Computed values

Compound & Space group & Case & Functional & Remark & Separation of the closest pair of atoms [Å] \\
\hline
monoclinic CoRuGeSi & P2_1 & - & PBEsol & - & 2.330 \\
monoclinic AgO & - & - & r2SCAN & - & 2.032 \\
monoclinic TiHf5C6 & C2/m & - & PBEsol & - & 2.236 \\
Nb2AlN3 & C2/m & - & PBEsol & - & 2.011 \\
monoclinic AlMn2As & P2_1 & - & PBE & - & 2.346 \\
orthorhombic WSiC2 & Pmn2_1 & (010) facet, 19.9 Å slab & PBEsol & - & 1.861 \\
AgCu2Sn & P21/m & - & PBE & - & 2.622 \\
monoclinic CoRh & C2/m & - & PBEsol & - & 2.504 \\
monoclinic NiRuGe2 & P2_1 & - & PBE & - & 2.432 \\
Cu2GaAlO4 & C2/m & - & PBE & - & 1.877 \\
CoPdGe2 & P21 & - & PBEsol & - & 2.364 \\
ScInN2 & C2/m & - & PBEsol & - & 2.188 \\
WMo2Ni2 & C2/m & - & PBE & - & 2.596 \\
beta-ZnP2 & - & - & PBE & - & 2.197 \\
MoAg & P21/m & - & PBEsol & - & 2.567 \\
chalcopyrite GaCuS2 & - & (110) facet, 7.5 Å slab & r2SCAN & doubtful & 2.169 \\
monoclinic AuNaO2 & C2/m & - & PBE & - & 2.057 \\
NiCoB2 & P21/m & - & r2SCAN & - & 1.807 \\
monoclinic KO3Cl & - & - & r2SCAN & - & 1.491 \\
monoclinic VMnSi2 & P2_1 & - & PBEsol & - & 2.253 \\
bcc Fe & - & (111) facet, 7.2 Å slab & PBEsol & doubtful & 2.307 \\
monoclinic AlGa3As4 & Cm & - & LDA & - & 2.431 \\
Sc2InAl2N5 & C2/m & - & PBEsol & - & 2.047 \\
monoclinic FeNi & C2/m & - & PBE & - & 2.496 \\
monoclinic Nb3TaAsP3 & Cm & - & PBEsol & - & 2.494 \\
pyrite-type NiS2 & Pa-3 & (001) surface, 5.5 Å film & PBEsol & doubtful & 2.133 \\
monoclinic Pd2TeSe3 & P2_1 & - & PBE & - & 2.431 \\
monoclinic Ti2FeS4 & C2/m & - & LDA & - & 2.231 \\
TaNbCN & Cm & - & PBE & - & 2.227 \\
monoclinic HgCd2S2Se & Cm & - & r2SCAN & - & 2.543 \\
monoclinic Al2GaInN4 & Cm & - & PBEsol & - & 1.872 \\
monoclinic CuBe3 & C2/m & - & LDA & - & 2.164 \\